First-principles data

InPS$_4$ (space group I$\bar{4}$, no. 82), +1.5% biaxial strain in the (100) plane, other dimensions held by r²SCAN -> mean nearest-neighbour distance 2.127 Å, shortest S nearest-neighbour distance 2.051 Å, longest S–neighbour distance in the first coordination sphere 2.053 Å
Ag$_2$Li$_2$Ta$_3$NbO$_{12}$ (space group R3, no. 146), on the lattice of Na2Li2Ta3NbO12 by PBEsol -> mean nearest-neighbour distance 1.986 Å, avg. NN distance at the Ag site (6 neighbors) 2.507 Å
TiCr$_3$Al$_2$C$_2$ (space group P3m1, no. 156), +2.4% uniaxial strain along [11-20], other dimensions held by PBEsol -> mean nearest-neighbour distance 2.139 Å, shortest Al nearest-neighbour distance 2.652 Å, longest Al–neighbour distance in the first coordination sphere 2.934 Å
germanium diselenide, isolated sheet by PBEsol -> mean nearest-neighbour distance 2.553 Å, vertical distance between the top and bottom atoms 3.026 Å, cell length a 3.563 Å, avg. NN distance at the Ge site (6 neighbors) 2.553 Å
ScGe$_2$SbS$_5$ (space group P3m1, no. 156), +2% biaxial strain in the (0001) plane, other dimensions held by rev-vdW-DF2 -> mean nearest-neighbour distance 2.655 Å, shortest S nearest-neighbour distance 2.527 Å, longest S–neighbour distance in the first coordination sphere 2.944 Å
SbNbAs2Cl2 (space group No. 156), constrained to the SbNbP2Cl2 lattice by PBE+D3(BJ) -> mean nearest-neighbour distance 2.668 Å, avg. NN distance at the As site (3 neighbors) 2.615 Å
KLiBi$_2$O$_6$ (space group R32, no. 155), on the lattice of KLiNb2O6 by PBEsol -> mean nearest-neighbour distance 2.027 Å, avg. NN distance at the Bi site (6 neighbors) 2.048 Å
tetragonal germanium dioxide, +1.5% uniaxial strain along [110], other dimensions held by PBE -> mean nearest-neighbour distance 1.904 Å, shortest Ge nearest-neighbour distance 1.898 Å, longest Ge–neighbour distance in the first coordination sphere 1.983 Å
KYF4 (space group R-3m), +4.5% shear strain between [0001] and [1-100] by PBE -> mean nearest-neighbour distance 2.311 Å, shortest F nearest-neighbour distance 2.158 Å, longest F–neighbour distance in the first coordination sphere 2.500 Å
HfZr$_2$SiO$_8$ (space group Amm2, no. 38), on the lattice of HfZr2TiO8 by PBE -> mean nearest-neighbour distance 1.954 Å, avg. NN distance at the Si site (4 neighbors) 1.861 Å
sodium oxide (space group Fm$\bar{3}$m, no. 225), +2.4% biaxial strain in the (110) plane, other dimensions held by PBEsol -> mean nearest-neighbour distance 2.414 Å, shortest Na nearest-neighbour distance 2.414 Å, longest Na–neighbour distance in the first coordination sphere 2.451 Å
CuPt-ordered Ga$_2$PAs, +2.4% uniaxial strain along [0001], other dimensions held by PBE -> mean nearest-neighbour distance 2.436 Å, shortest Ga nearest-neighbour distance 2.423 Å, longest Ga–neighbour distance in the first coordination sphere 2.528 Å